Calculated properties

C11H20Cl2GeN2 (Cc) / r2SCAN+rVV10 / number of electrons in occupied 4p states per Ge atom 1.6 / Ge 4p-band center vs. VBM (occupied states) -2.17 eV / number of electrons in occupied 2p states per C atom 2.9 / C 2p-band center vs. VBM (occupied states) -4.83 eV / number of electrons in occupied 3p states per Cl atom 5.5 / Cl 3p-band center vs. VBM (occupied states) -2.11 eV
cubic K₁₀SrSi₁₂ (I4̄3m) / r²SCAN / number of electrons in occupied 3p states per K atom 6.0 / K 3p-band center vs. VBM (occupied states) -14.68 eV / number of electrons in occupied 3p states per Si atom 3.2 / Si 3p-band center vs. VBM (occupied states) -1.64 eV
KAlVF6 (Imma) / r2SCAN+U / number of electrons in occupied 3p states per K atom 6.0 / K 3p-band center vs. VBM (occupied states) -14.84 eV / number of electrons in occupied 3p states per Al atom 0.5 / Al 3p-band center vs. VBM (occupied states) -8.32 eV / number of electrons in occupied 3d states per V atom 3.4 / V 3d-band center vs. VBM (occupied states) -0.74 eV
orthorhombic zinc phosphinate (Pmma) / r2SCAN+rVV10 / number of electrons in occupied 3d states per Zn atom 10 / Zn 3d-band center vs. VBM (occupied states) -3.62 eV / number of electrons in occupied 1s states per H atom 1.0 / H 1s-band center vs. VBM (occupied states) -4.19 eV / number of electrons in occupied 3p states per P atom 1.9 / P 3p-band center vs. VBM (occupied states) -5.19 eV
tetragonal BaCu₄TiO(PO₄)₄ (P4/nmm) / r2SCAN+U / number of electrons in occupied 5p states per Ba atom 6.0 / Ba 5p-band center vs. VBM (occupied states) -10.29 eV / number of electrons in occupied 3d states per Cu atom 9.2 / Cu 3d-band center vs. VBM (occupied states) -3.24 eV / number of electrons in occupied 3d states per Ti atom 2.0 / Ti 3d-band center vs. VBM (occupied states) -3.06 eV
monoclinic Sr₂VWO₆ (C2/m) / r2SCAN+U / number of electrons in occupied 3d states per V atom 3.2 / V 3d-band center vs. VBM (occupied states) -2.76 eV / number of electrons in occupied 5d states per W atom 3.3 / W 5d-band center vs. VBM (occupied states) -5.64 eV / number of electrons in occupied 2p states per O atom 5.1 / O 2p-band center vs. VBM (occupied states) -4.65 eV
orthorhombic Sr₂La₂MgMnO₈ (Pmm2) / r2SCAN+U / number of electrons in occupied 5d states per La atom 1.2 / La 5d-band center vs. VBM (occupied states) -2.16 eV / number of electrons in occupied 4f states per La atom 0.2 / La 4f-band center vs. VBM (occupied states) -1.38 eV / number of electrons in occupied 3d states per Mn atom 4.8 / Mn 3d-band center vs. VBM (occupied states) -3.68 eV
trigonal Ba₂TiVS₆ (P3̄m1) / r²SCAN / number of electrons in occupied 5p states per Ba atom 6.0 / Ba 5p-band center vs. VBM (occupied states) -12.92 eV / number of electrons in occupied 3d states per Ti atom 2.7 / number of electrons in occupied 3d states per V atom 3.6 / V 3d-band center vs. VBM (occupied states) -3.06 eV / number of electrons in occupied 3p states per S atom 4.9